Calculated properties

PET-OMat-S (machine-learned potential) run on A15 Mo3Ge (Pm-3n), Ta substituting for Mo, 1 in 24 finished: substitution energy = -0.18 eV
HISS run on YScZnIn (P42/mmc) finished: density of states within about 0.4 eV of the Fermi energy = 0.492 states/eV per atom, G_Hill = 40.40 GPa, isotropic Young's modulus in the Voigt–Reuss–Hill (VRH) scheme = 101.6 GPa, stiffness matrix element C11 = 143.8 GPa, stiffness matrix element C12 = 8.19 GPa, stiffness matrix element C13 = 58.56 GPa
DFT-PBEsol run on HfPd2Au (P4/mmm), (110) surface, 9.7 Å film finished: vacuum work function = 4.61 eV
DFT-r2SCAN run on Nb4Pt (C2/m), (110) surface, 13.0 Å film finished: ⟨dNN⟩ = 2.702 Å, separation of the film's two opposite outermost atomic planes = 11.81 Å, minimum interatomic distance = 2.587 Å
DFT-HSE06 run on (10-10)-oriented TiRhAs surface (P-62m, no. 189), 11.1-Å-thick slab finished: calculated band gap Eg = 0.00 eV
PET-OMat-S+D3(BJ) (machine-learned potential) run on Mg₂Sn₃ZnO₆ (Pm, no. 6), V_{Mg}[0] defect (site 1 of 2), vs. pure elements, 24 atoms/cell finished: E_form = 5.33 eV
rVV10 run on TiVPtSe₆ (Cm, no. 8), nanosheet, 2-layer-thick film finished: cleaving energy = 0.47 J m-2
DFT-HSE06 run on La₂CrAl₃ (P6₃/mmc, no. 194), Mo_{Cr} defect, on 1 of 6 sublattice sites (remark: doubtful: it includes the strain energy of another functional's geometry) finished: substitution energy = 0.60 eV
DFT-r2SCAN run on Na2AgAsS4 (I-4), (100) surface, 7.0 Å film finished: E_vac − E_VBM = 6.08 eV
r2SCAN+SOC run on La₂Ni₃Ga₂ (P2₁/m, no. 11), In_{Ga} defect, on 1 of 8 sublattice sites (remark: doubtful: it includes the strain energy of another functional's geometry) finished: substitution energy = 0.43 eV
MACE-MPA-0 (machine-learned potential) run on Ga₄AlP₃As₂ (R3m, no. 160) finished: G_Hill = 40.95 GPa, isotropic Young's modulus in the Voigt–Reuss–Hill (VRH) scheme = 104.9 GPa, stiffness matrix element C11 = 142.2 GPa, stiffness matrix element C12 = 53.16 GPa, stiffness matrix element C13 = 45.06 GPa, stiffness matrix element C33 = 146.2 GPa
DFT (LDA) run on (11-20)-oriented UPt surface (R-3m, no. 166), 7.1-Å-thick slab finished: vacuum work function = 3.93 eV